Calculated properties

compound, case, functional, remark, Gibbs energy rise at 25 °C (between the two points that set ωB97M-V's barrier) [kJ/mol]
Si-F cleavage reaction between the OH⁻ anion and halogen-etched silicon in aqueous media (cluster model: Si(SiH3)3-F), "1 further explicit water, etchant at 1 mol/L, associative path", B3LYP-D4/C-PCM, "this method missed its lab check; rough, as its top isn't a saddle; with so few waters the separated reactants lie too high, so the etchant seems too reactive", 31.7